DD-PBE0 on HSE06 geometries predicts that a molybdenum–magnesium defect pair (Mo_In–Mg_In) in bixbyite In2O3 (charge +1, spin 1/2, on the In site with 6 O at a mean 2.18 Å and the In site with 6 O at a mean 2.19 Å, about C1 symmetry, nucleus: In with 6 O at 2.12 to 2.27 Å, 3.4 Å from the atom with the most spin) has a NQCC of ¹¹⁵In of 123 MHz and a ∫(ρ↑ − ρ↓) dV over the atom's Voronoi cell of 0.010 electrons.